Simulation summary

Ca2BiCl (space group R-3m) (element: Bi) was studied in r²SCAN, where its electric field gradient Vzz at the Bi site equals 17.58 10²¹ V/m², its EFG asymmetry parameter η at Bi equals 0.00, its ²⁰⁹Bi nuclear quadrupole coupling constant (NQCC) equals 179.4 MHz and its highest ²⁰⁹Bi NQR frequency equals 29.9 MHz.